* fluorite-type SiO2 in Fm-3m: BKS (force field) ΔE (vs. P41212 phase) 749.7 meV atom⁻¹
* SnGe2Se6 in C2/m: optB88-vdW N(E) within ~0.2 eV of EF 0.457 states/eV per atom
* Cu₂ZnSiS₂Se₂ in Fmm2: r2SCAN+D3(BJ)-ATM average volume per atom 19.2 Å^3/atom
* HfTaAl₂ in Cmmm: HSE06 lowest zone-center optical phonon frequency (negative if imaginary) 72.81 cm⁻¹
* YTi₂Mn₃ in P4/mmm: mBEEF (remark: doubtful: the cell isn't fully relaxed) N(E) within ~0.2 eV of EF 1.084 states/eV per atom, spin polarization around the Fermi energy -43.18 %, largest local spin magnetic moment μ_spin 3.655 μ_B
* Mg₂BeBN₃ in P6₃/mmc: PBEsol harmonic average of the effective mass of holes over crystal directions 1.169 m_e
* Hf₂SnSSe₅ in P3m1, [112̄0] axis strained uniaxially by +1.6%: r2SCAN+D3(BJ) a-axis lattice constant 3.760 Å, lattice parameter c 18.48 Å, calculated density 6.563 g cm⁻³, average nearest-neighbour interatomic distance 2.647 Å, distance from tin to the closest atom in its first coordination shell 2.685 Å, largest Sn–ligand distance in the first coordination shell 2.705 Å
* Sr₂ZnO₂Cl₂ in I4/mmm: r2SCAN-L (remark: doubtful: it includes the strain energy of another functional's geometry) ΔEf -2.47 eV/atom
* Ni₂ZnSb in Fm3̄m: MACE-MPA-0 (machine-learned potential) lowest zone-center optical phonon frequency (negative if imaginary) 78.08 cm⁻¹
* Ni2B in I4/mcm, at 4.5 GPa: HSE06 N(E) within ~0.2 eV of EF 0.370 states/eV per atom
* Mg₃BeSe₄ in P4̄3m: AM05 (remark: doubtful: it includes the strain energy of another functional's geometry) E_mix (ref. MgSe and BeSe, both F4̄3m) 44.91 meV atom⁻¹
* Ti₂SiC in P4/mmm, +1% axial strain along [100] at fixed cross-section: SevenNet-l3i5 (machine-learned potential) lowest zone-center optical phonon frequency (negative if imaginary) -198.2 cm⁻¹
* TaRh₅ in Cmmm: r2SCAN lowest zone-center optical phonon frequency (negative if imaginary) 128.4 cm⁻¹
* CaYCo2Ge2 in P-3m1: r2SCAN (remark: doubtful: it relaxed to a cell whose proportions differ from the given one's by over 8%) C33 83.43 GPa, C44 37.31 GPa, ν_VRH 0.342, vL (polycrystal) 4.746 km/s, isotropic aggregate VS 2.327 km/s, Debye temperature from elastic wave velocities 291.4 K
* Hf6CNO in P312, -1.5% uniaxial strain along [1-100]: vdW-DF-cx N(E) within ~0.2 eV of EF 0.672 states/eV per atom
* Hf₂MoCN₂ in Imm2: SevenNet-l3i5 (machine-learned potential) B0 255 GPa
* ordered Sn₀.₅Ge₀.₂₅Si₀.₂₅ in Pmm2, (001) biaxial strain, ε = +1.5%: HSE06 strain energy 3.912 meV atom⁻¹, average in-plane normal stress (+ tensile, − compressive) 1.480 GPa
* Ba₂TiPdO₆ in Fm3̄m: PBEsol Hill shear modulus 98.71 GPa, Young's modulus (Voigt–Reuss–Hill average) 248.4 GPa, C11 300.6 GPa, C12 106.9 GPa, C44 99.95 GPa
* YMn₂Ga₂C in P4/mmm: HISS average volume per atom 15.6 Å^3/atom
* LaAl₂In₃Te₆ in Cm: HSE06 (remark: doubtful: it includes the strain energy of another functional's geometry) ΔEf -0.60 eV/atom
* Mg₂PtRhCu₄ in I4/mmm: r2SCAN calculated density 9.316 g cm⁻³, average nearest-neighbour interatomic distance 2.639 Å, a-axis lattice constant 5.278 Å, lattice parameter c 7.689 Å, mean bond length at the Rh site for 12-fold coordination 2.666 Å, mean bond length at the Pt site for 12-fold coordination 2.666 Å
* As2SnSe5 in P1: r2SCAN+D3(BJ) ΔEf -0.17 eV/atom
* RhTaO₄ in I4₁md: PBEsol+DMFT calculated band gap 1.86 eV
* InGa₂As₃ in C222₁: r2SCAN lowest zone-center optical phonon frequency (negative if imaginary) 58.55 cm⁻¹, mean phonon thermal conductivity κph at a temperature of 300 K 18.19 W/(m·K), mean κ_lat of the monoisotopic crystal at T = 300 K 18.31 W/(m·K)